| compound | symmetry | system | functional | remark | result |
|---|---|---|---|---|---|
| fluorinated wurtzite-phase ZnO(10-10) carrying 11.9 F/nm² | - | F atom (bonded to Mo; one of 3 alike) of intact adsorbed MoF6, coverage = 0.75/nm2 | r2SCAN ΔSCF on r2SCAN+rVV10 geometries | not checked against measurements; the surface is metastable, as it has a lower form; partly dissociated, with a bond stretched by over 18%; at best metastable, as a reacted form is lower; a bond of the surface opens | initial-state part of the F 1s shift (relative to F bonded to Mo in gaseous MoF6) -0.23 eV |
| beta-gallium sesquioxide | C2/m | Pb_Ga, Ga site with O coordination number 6 and average bond distance 2.00 Å, supercell moment 0 μB for charge +1, 1 μB for charge 0 | DFT (r2SCAN) | one charge is never the lowest (negative U); such energies were too low in their lab check | vertical photoionization energy (electron release from charge 0) 1.66 eV |